Crystal & Symmetry & Case & lab value & Theory & Remark & Result \\
\hline
IrGd5LaSe2 & Amm2 & - & - & DFT (r2SCAN) & - & density of states within about 0.2 eV of the Fermi level 0.745 states/eV per atom; spin polarisation near the Fermi level 0.83 %; largest spin moment on one atom 7.499 μB \\
Cu4PbSrO6 & C2/m & [100] axis strained uniaxially by -4.5% & - & DFT (PBEsol) & - & energy relative to the unstrained cell 18.84 meV/atom; uniaxial stress, positive in tension -10.31 GPa \\
BiCsSSe & R3m & biaxially strained by -1.6% in the (0001) plane & - & DFT-LDA & - & energy relative to the unstrained cell 3.428 meV/atom; mean in-plane stress, positive in tension -1.115 GPa \\
Pt2FeCo & Imm2 & - & - & HSE03 & - & net moment 1.6 μB/atom \\
Cr2Sr4C & I4_1/amd & - & - & DFT (PBEsol) & not the ground state & volume 32 Å³/atom \\
Pd3Co5 & R3m & - & - & PET-OMat-S (machine-learned potential) & without LO-TO splitting & top optical phonon 258 cm-1 \\
MnZnY2O6 & C2/m & ferromagnetic configuration & - & optB88-vdW & - & net moment 0.3 μB/atom \\
SbNO & I212121 & -3% uniaxial strain along [001] & - & HLE17 & - & mean electron mass 0.70 m_e \\
SnZrO3 & Amm2 & -0.5% biaxial strain in the (010) plane & - & DFT (PBEsol) & - & calculated smallest direct gap 2.357 eV \\
MnS2 & R-3m & - & MnS2 (pyrite, Pa-3): ordered moment = 5 μB (for Mn) & rVV10 & - & density of states within about 0.2 eV of the Fermi level 0.263 states/eV per atom; mean Fermi velocity 1.936 10⁵ m/s; spin polarisation near the Fermi level -19.54 %; largest spin moment on one atom 2.833 μB \\
NiCoFe2Ge8 & Immm & biaxially strained by -0.8% in the (010) plane & - & DFT (PBEsol) & - & volume 16 Å³/atom \\
LiPtLa2Mg4 & Amm2 & - & - & PET-OMAD-S (machine-learned potential) & - & bulk modulus 43 GPa \\
Sr5SSe4 & Immm & on the lattice of Ba5SSe4 & - & N12-SX & - & calculated band gap 3.3 eV \\
AgCo4Rh3 & Pmm2 & - & - & DFT (r2SCAN) & - & energy of formation 0.1 eV/atom \\
TaCsBr3 & P6_3/mmc & - & - & DFT (PBEsol) & doubtful: the k-mesh, or the interpolation on it, may be too coarse & density of states within about 0.2 eV of the Fermi level 0.339 states/eV per atom \\
W2VTe4Se2 & P3m1 & - & - & MS-PBEl & doubtful: it includes the strain energy of another functional's geometry & energy of formation -0.3 eV/atom \\